Computed values

[r2SCAN meta-GGA] orthorhombic HfWMn (Imma): calculated electronic band gap E_g with SOC included = 0.00 eV
[r2SCAN meta-GGA] orthorhombic Sr₈Ag₃Au₂ (Cmmm): calculated electronic band gap E_g with SOC included = 0.00 eV
[r2SCAN meta-GGA] orthorhombic LaPt₄Al (Cmmm): calculated electronic band gap E_g with SOC included = 0.00 eV
[r2SCAN meta-GGA] tetragonal TaPt₈ (I4/mmm): calculated electronic band gap E_g with SOC included = 0.00 eV
[HSE06 hybrid DFT] BiInS2 (R-3m): calculated electronic band gap E_g with SOC included = 0.00 eV
[r2SCAN meta-GGA] HfMo4 (C2/m): calculated electronic band gap E_g with SOC included = 0.00 eV
[HSE06 hybrid DFT] monoclinic ordered La₂Sn₀.₅Ge₀.₅Te (P2/m): calculated electronic band gap E_g with SOC included = 0.00 eV
[r2SCAN meta-GGA] rhombohedral Co₃Sn₂Se₂ (R3̄m): calculated electronic band gap E_g with SOC included = 0.00 eV